Computed values

At the LDA level, a neutral missing Zn atom in intermetallic Zr$_{2}$RuZn$_{3}$ (R$\bar{3}$m) (periodic cell with 24 atoms) shows an electronic density of states near the Fermi level (within about 0.4 eV) of 0.922 states/eV per atom.
According to HSE06, Zn incorporated on the Au sublattice in A15 V$_{3}$Au (site fraction 1/8) has an electronic density of states near the Fermi level (within about 0.4 eV) of 0.766 states/eV per atom.
According to r2SCAN, the lanthanum iridium zinc germanide La$_{2}$Ir$_{3}$ZnGe$_{4}$ (C222) has an electronic density of states near the Fermi level (within about 0.4 eV) of 0.557 states/eV per atom.
At the r2SCAN level, a neutral Sn-on-Au antisite (next to 3 Bi, 2 Cu and 3 Sn) in Au2Cu2Sn3Bi (P3m1) (32-atom cell) shows an electronic density of states near the Fermi level (within about 0.4 eV) of 0.396 states/eV per atom.
At the HSE06 level, a neutral missing P atom in Ba$_{4}$GeP (Fddd) (periodic cell with 24 atoms) shows an electronic density of states near the Fermi level (within about 0.4 eV) of 0.543 states/eV per atom.
At the r2SCAN level, In incorporated on the Ga sublattice in intermetallic La$_{5}$Ga$_{2}$ (C2/c) (site fraction 1/8) (remark: doubtful: the cells may differ in a second way, such as a distortion that only some of them made, so their differences needn't come from the stated change) shows an electronic density of states near the Fermi level (within about 0.4 eV) of 1.071 states/eV per atom.
At the revTPSS level, intermetallic WRh$_{3}$ (P6$_{3}$/mmc) shows an electronic density of states near the Fermi level (within about 0.4 eV) of 0.706 states/eV per atom.
At the r2SCAN+rVV10 level, Co2AlSi (Fm-3m) shows an electronic density of states near the Fermi level (within about 0.4 eV) of 0.280 states/eV per atom, a spin polarisation near the Fermi level of 54.86 % and a largest on-site spin moment of 0.732 μB.
At the SG4 level, a neutral W vacancy in TaW2Mo3 (P4/mmm) (24-atom cell) shows an electronic density of states near the Fermi level (within about 0.4 eV) of 0.681 states/eV per atom.
At the PBEsol level, GaAlNP (P$\bar{4}$m2) shows an electronic density of states near the Fermi level (within about 0.4 eV) of 0.107 states/eV per atom.
According to optB88-vdW, intermetallic Ba$_{2}$SrAg$_{2}$ (P4/mbm) has an electronic density of states near the Fermi level (within about 0.4 eV) of 0.780 states/eV per atom.
According to HSEsol, Fe incorporated on the Co sublattice (site 2 of 3) in intermetallic Co$_{5}$Ni$_{6}$Cu (Cmmm) (site fraction 1/15) (remark: doubtful: the run may have ended in a false, metastable or unconverged electronic or spin state) has an electronic density of states near the Fermi level (within about 0.4 eV) of 0.286 states/eV per atom, a spin polarisation near the Fermi level of -26.20 % and a total magnetic moment per cell of 42.7 μB.